Q: What does B3LYP-D4/C-PCM with 12 explicit outer waters give for [Ag(C6H4N3)(H2O)](aq) (linear, singlet, ligand bound by 1 ring N; ligand, in any protonation state: benzotriazole)?
A: The mean bond length from Ag to the ligand's ring N is 2.090 Å, the mean bond length from Ag to water is 2.147 Å, the number of hydrogen bonds donated to the outer waters is 2 and the number of hydrogen bonds accepted from the outer waters is 3.